{"compound": "rhombohedral TiHfMg₂O₆", "space_group": "R3", "system": "+0.75% [0001] uniaxial strain", "method": "DFT-r2SCAN", "calculated smallest direct gap [eV]": 4.184}
{"compound": "monoclinic Sn₃HgPb₂Se₆", "space_group": "C2/m", "system": "-2% [010] uniaxial strain", "method": "DFT-HSE06", "calculated smallest direct gap [eV]": 0.709}
{"compound": "Al4PAs3", "space_group": "R3m", "system": "at 6 GPa", "method": "DFT-HSE06", "calculated smallest direct gap [eV]": 2.928}
{"compound": "rhombohedral Pb₂MgGe₂S₅", "space_group": "R3m", "method": "DFT (LDA)", "remark": "doubtful: the gap is so narrow that the bands may be crossed or inverted", "calculated smallest direct gap [eV]": 0.337}
{"compound": "wurtzite cadmium monosulfide", "system": "+0.75% [0001]/[11̄00] shear strain", "experimental value": "unstrained CdS (P63mc): band gap = 2.42 eV (bulk)", "method": "DFT-r2SCAN", "calculated smallest direct gap [eV]": 1.615}
{"compound": "rhombohedral WCdCa₂O₆", "space_group": "R3", "method": "DFT-HSE06", "calculated smallest direct gap [eV]": 4.777}
{"compound": "orthorhombic ordered Mg₀.₇₅Hg₀.₂₅S", "space_group": "Cmmm", "system": "+5.4% [100]/[010] shear strain", "method": "DFT-r2SCAN", "calculated smallest direct gap [eV]": 0.593}
{"compound": "hexagonal zinc telluride", "space_group": "P6₄22", "experimental value": "ZnTe (cubic, F-43m): band gap = 2.26 eV (300 K)", "method": "DFT-HSE06", "calculated smallest direct gap [eV]": 1.342}
{"compound": "Ge3O4", "space_group": "P21/c", "system": "+1.5% uniaxial strain along [001]", "method": "DFT-HSE06", "calculated smallest direct gap [eV]": 3.471}
{"compound": "monoclinic ScYO₄", "space_group": "Cm", "method": "DFT-HSE06", "calculated smallest direct gap [eV]": 5.624}
{"compound": "Ga2Al5P4As3", "space_group": "R3m", "method": "DFT-r2SCAN", "calculated smallest direct gap [eV]": 1.821}
{"compound": "tetragonal magnesium telluride", "space_group": "P4₂/mnm", "system": "at a pressure of 2 GPa", "experimental value": "MgTe (zincblende, F-43m) at ambient pressure: band gap = 3.4 eV (direct, low temperature)", "method": "GW (G0W0 from r2SCAN)", "calculated smallest direct gap [eV]": 4.099}